First-principles data

The V(Mg) defect in Mg₆TiO₈ (Fm3̄m) was studied in HSE06 hybrid DFT, where its (+2/+1) thermodynamic transition level above the valence band edge equals 0.35 eV.